Computed values

When a Ti-on-Zn substitution in ZnMgSe2 (#115) (chemically ordered alloy) is calculated with r²SCAN+rVV10 with HSE06 band edges (remark: this method missed its lab check), the highest stable charge is 2 e and the lowest stable charge is 0.00 e.